Simulation summary

1. Sr4AlIrO8 (P21/c): DFT (r2SCAN) nearest neighbours (Al–O) 1.74 Å, nearest neighbours (Ir–O) 1.92 Å, nearest neighbours (Sr–O) 2.38 Å
2. triclinic C$_{15}$H$_{15}$NO$_{5}$ (P$\bar{1}$, no. 2): r2SCAN+rVV10 nearest neighbours (C–H) 1.08 Å, nearest neighbours (C–O) 1.21 Å, nearest neighbours (C–C) 1.35 Å, nearest neighbours (C–N) 1.39 Å
3. cubic TaNiRuZn (F$\bar{4}$3m, no. 216): DFT (r2SCAN) nearest neighbours (Ni–Zn) 2.62 Å, nearest neighbours (Ta–Ni) 2.62 Å, nearest neighbours (Ta–Ru) 2.62 Å
4. hexagonal Cu$_{2}$Th$_{3}$S$_{7}$ (P6$_{3}$, no. 173): DFT (r2SCAN) nearest neighbours (Cu–S) 2.22 Å, nearest neighbours (Th–S) 2.72 Å
5. Ag2NiPO4 (Pmn21, no. 31): r2SCAN+U nearest neighbours (P–O) 1.54 Å, nearest neighbours (Ni–O) 1.94 Å, nearest neighbours (Ag–O) 2.40 Å
6. hexagonal WOs$_{3}$ (P6$_{3}$/mmc, no. 194): DFT (r2SCAN) nearest neighbours (Os–Os) 2.71 Å, nearest neighbours (W–Os) 2.71 Å
7. Ta3GaB2 (P63/mmc): DFT (r2SCAN) nearest neighbours (Ta–B) 2.21 Å, nearest neighbours (Ta–Ga) 2.80 Å
8. CsRbUO4 (I4mm): DFT (r2SCAN) nearest neighbours (U–O) 1.93 Å, nearest neighbours (Cs–O) 3.03 Å, nearest neighbours (Rb–O) 3.05 Å
9. tetragonal NaEuMo$_{2}$O$_{8}$ (sodium europium molybdate) (I$\bar{4}$, no. 82): DFT (r2SCAN) nearest neighbours (Mo–O) 1.78 Å, nearest neighbours (Eu–O) 2.41 Å, nearest neighbours (Na–O) 2.47 Å
10. orthorhombic Cs$_{2}$VF$_{6}$ (Cmcm, no. 63): r2SCAN+U nearest neighbours (V–F) 1.78 Å, nearest neighbours (Cs–F) 3.09 Å
11. monoclinic C$_{16}$H$_{14}$O$_{2}$ (P2$_{1}$, no. 4): r2SCAN+rVV10 nearest neighbours (C–H) 1.08 Å, nearest neighbours (C–O) 1.23 Å, nearest neighbours (C–C) 1.33 Å
12. Rb3La2NpS6 (C2/m): r2SCAN+rVV10 nearest neighbours (Np–S) 2.85 Å, nearest neighbours (La–S) 2.90 Å, nearest neighbours (Rb–S) 3.34 Å
13. K4NaAuP2 (P63/mmc): r2SCAN+rVV10 nearest neighbours (Au–P) 2.37 Å, nearest neighbours (Na–Au) 3.16 Å, nearest neighbours (K–P) 3.21 Å
14. monoclinic PtAg$_{4}$Au$_{3}$ (C2/m, no. 12): DFT (r2SCAN) nearest neighbours (Ag–Ag) 2.85 Å, nearest neighbours (Au–Au) 2.85 Å, nearest neighbours (Pt–Ag) 2.86 Å, nearest neighbours (Pt–Au) 2.86 Å
15. Cd2MnSbO6 (C2/m): r2SCAN+U nearest neighbours (Mn–O) 1.93 Å, nearest neighbours (Sb–O) 1.96 Å, nearest neighbours (Cd–O) 2.15 Å
16. orthorhombic Hg$_{3}$Ta$_{2}$(SO$_{4}$)F$_{10}$ (Fdd2, no. 43): r2SCAN+rVV10 nearest neighbours (S–O) 1.46 Å, nearest neighbours (Ta–F) 1.88 Å, nearest neighbours (Hg–O) 2.27 Å, nearest neighbours (Hg–Hg) 2.57 Å
17. orthorhombic Sr$_{6}$MgZn$_{5}$ (Cmmm, no. 65): DFT (r2SCAN) nearest neighbours (Sr–Zn) 3.33 Å, nearest neighbours (Sr–Mg) 3.47 Å
18. tetragonal Pt$_{2}$MnAl (P4/mmm, no. 123): DFT (r2SCAN) nearest neighbours (Pt–Al) 2.62 Å, nearest neighbours (Pt–Mn) 2.77 Å
19. monoclinic Ra$_{3}$PbO$_{4}$ (C2/m, no. 12): DFT (r2SCAN) nearest neighbours (Pb–O) 2.20 Å, nearest neighbours (Ra–O) 2.54 Å
20. rhombohedral Mn$_{5}$Pd$_{10}$In$_{4}$Sb (R$\bar{3}$m, no. 166): DFT (r2SCAN) nearest neighbours (Mn–Pd) 2.73 Å, nearest neighbours (Pd–In) 2.76 Å, nearest neighbours (Pd–Sb) 2.76 Å
21. orthorhombic LiTl$_{2}$MnCl$_{5}$ (Cmc2$_{1}$, no. 36): r2SCAN+U+rVV10 nearest neighbours (Li–Cl) 2.28 Å, nearest neighbours (Mn–Cl) 2.48 Å, nearest neighbours (Tl–Cl) 3.05 Å
22. rhombohedral Co$_{2}$IrPd (R$\bar{3}$m, no. 166): DFT (r2SCAN) nearest neighbours (Co–Ir) 2.61 Å, nearest neighbours (Co–Pd) 2.64 Å
23. orthorhombic Ba$_{4}$Y$_{2}$Cu$_{5}$FeO$_{14}$ (Cmmm, no. 65): r2SCAN+U nearest neighbours (Fe–O) 1.83 Å, nearest neighbours (Cu–O) 1.86 Å, nearest neighbours (Y–O) 2.39 Å, nearest neighbours (Ba–O) 2.73 Å
24. tetragonal TiCuAl$_{2}$ (P4/mmm, no. 123): DFT (r2SCAN) nearest neighbours (Cu–Al) 2.71 Å, nearest neighbours (Ti–Al) 2.71 Å